Within rVV10, Ge2SiTa (space group P-4m2) is found to have an E_f of 0.66 eV atom⁻¹. CdCrNiO4 (space group Cmcm) was studied in PBE+U, where its E_f equals -1.49 eV atom⁻¹. Zn4Ga7Al (space group Amm2) was studied in LDA (remark: doubtful: it includes the strain energy of another functional's geometry), where its E_f equals 0.02 eV atom⁻¹. Within PBEsol, Si8TaTi2Zr (space group Amm2) is found to have an E_f of -0.62 eV atom⁻¹. Within rVV10, Ga2NP (space group Amm2) is found to have an E_f of 0.10 eV atom⁻¹. tetragonal barium acetylide was studied in PBEsol, where its E_f equals 0.16 eV atom⁻¹. Experiment gives it a formation enthalpy of -17.7 kcal/mol (298 K). Within PBEsol, GaIn2PSb2 (space group Imm2) is found to have an E_f of -0.07 eV atom⁻¹. Within LDA, AlAuTe2 (space group R-3m) (remark: doubtful: it includes the strain energy of another functional's geometry) is found to have an E_f of -0.11 eV atom⁻¹. Within SevenNet-0 (machine-learned potential), Hf3NbO8 (space group Amm2) is found to have an E_f of -3.21 eV atom⁻¹. Within SCAN, t-hafnium dioxide (remark: doubtful: it includes the strain energy of another functional's geometry) is found to have an E_f of -3.87 eV atom⁻¹. As measured, HfO2 (monoclinic, P21/c) has a formation enthalpy of -1140 kJ/mol (298 K). N3Ta2W (space group P-62m) was studied in MACE-MPA-0 (machine-learned potential), where its E_f equals -0.79 eV atom⁻¹. SiAs2CSe5 (space group P3m1) was studied in PBE (remark: doubtful: it includes the strain energy of another functional's geometry), where its E_f equals 0.43 eV atom⁻¹. In4C2TeSe (space group R3m) was studied in PBEsol, where its E_f equals 0.45 eV atom⁻¹. Na2SnMoO6 (space group R-3) was studied in PBE (remark: doubtful: it includes the strain energy of another functional's geometry), where its E_f equals -1.78 eV atom⁻¹. HfC (hafnium monocarbide) (space group P6_3/mmc) (wurtzite input cell) was studied in PET-MAD-S 1.6 (machine-learned potential), where its E_f equals -0.88 eV atom⁻¹. Measurements on HfC (cubic, Fm-3m) find a formation enthalpy of -225.9 kJ/mol, or -1.171 eV/atom (298 K). Within optB88-vdW, hexagonal Ge2Sb2Te5 (space group P-3m1) (remark: doubtful: it includes the strain energy of another functional's geometry) is found to have an E_f of -0.12 eV atom⁻¹. Measurements on it find a formation enthalpy of -96.16 kJ/mol (layered tetradymite-like, 298 K, silver-saturated, extrapolated from 455-505 K, EMF of galvanic cells).